First-principles data

Q: What does optB88-vdW//rev-vdW-DF2 give for CO2* → CO* + O* on Mo(110) already carrying 5.3 × 10¹⁴ C adatoms/cm² (simulation cell of 1.12 nm² in the surface plane) (remark: the same calculation in rev-vdW-DF2 missed its lab check on clean surfaces' barriers; the layer has a lower arrangement that the search missed; the surface itself rearranges)?
A: The energy of the transition state less that on the clean surface, both relative to the gas is -0.46 eV.

Q: What does r2SCAN+rVV10//rev-vdW-DF2 give for the reaction SiH2Cl2* → SiH2Cl* + Cl* on Si-terminated CoSi2(111) precovered with 6.3 CH2CHCH2 per nm² (simulation cell of 1.12 nm² in the surface plane) (remark: the same calculation in rev-vdW-DF2 missed its lab check on clean surfaces' barriers; the layer rearranges into a higher form than its reference, and a lower one may exist; the search may have missed a lower arrangement of the layer; the clean surface was searched harder than the layer; only an estimate, as no saddle converged; it binds differently on the clean surface)?
A: The energy of the transition state less that on the clean surface, both relative to the gas is 6.51 eV.

Q: What does optB88-vdW//rev-vdW-DF2 give for the reaction HCOOH* → HCO* + OH* on Ru(0001) precovered with 1.3 PhEt per nm² (1.59 nm² cell, PhEt: ethylbenzene) (remark: the same calculation in rev-vdW-DF2 missed its lab check on clean surfaces' barriers; the clean surface's cell may differ in width)?
A: The energy of the transition state less that on the clean surface, both relative to the gas is 0.00 eV.

Task: estimate the rev-vdW-DF2 result for the reaction Ti(C6H6)2* → Ti(cyclo[CCHCHCHCHCH])(C6H6)* + H* on Si-terminated C54-TiSi2(111) precovered with 15.4 Si per nm² (simulation cell of 1.82 nm² in the surface plane) (remark: this method missed its lab check on clean surfaces' barriers; the barrier may be too high, as the path starts above the reactants' lowest state; the layer is metastable; the barrier may be too low, as DFT didn't follow the whole path; it binds differently on the clean surface; the clean surface's cell may differ in width).
Answer: energy of the transition state less that on the clean surface, both relative to the gas -0.21 eV

Task: estimate the rev-vdW-DF2 result for the reaction Al(CH3)3* → Al(CH3)2* + CH3* on Al/Sc-terminated Al3Sc(111) precovered with 8.6 Cl per nm² (1.16 nm² cell) (remark: this method missed its lab check on clean surfaces' barriers; it binds differently on the clean surface).
Answer: energy of the transition state less that on the clean surface, both relative to the gas 1.42 eV

Q: What does rev-vdW-DF2 give for the dissociation of adsorbed N2H4 into 2 adsorbed NH2 on Rh(111) at an acac precoverage of 1.3 nm⁻² (1.57 nm² cell, acac: acetylacetonate) (remark: this method missed its lab check on clean surfaces' barriers; the clean surface's cell may differ in width)?
A: The energy of the transition state less that on the clean surface, both relative to the gas is -0.12 eV.

Task: estimate the optB88-vdW//rev-vdW-DF2 result for the reaction Ru(chd)* → Ru* + chd* on Al-terminated RuAl(100) precovered with 9.3 Al per nm² (1.07 nm² cell, chd: 1,3-cyclohexadiene) (remark: the same calculation in rev-vdW-DF2 missed its lab check on clean surfaces' barriers; only an estimate, as no saddle converged; the clean surface's value is doubtful).
Answer: energy of the transition state less that on the clean surface, both relative to the gas -1.06 eV

Q: What does RPBE//rev-vdW-DF2 give for the reaction Ir(MeCp)(chd)* + O* → Ir(cyclo[C(CH2)CHCHCHCH])(chd)* + OH* on Ir(111) precovered with 5.0 O per nm² (1.61 nm² cell, chd: 1,3-cyclohexadiene) (remark: the clean surface's cell may differ in width)?
A: The energy of the transition state less that on the clean surface, both relative to the gas is 0.57 eV.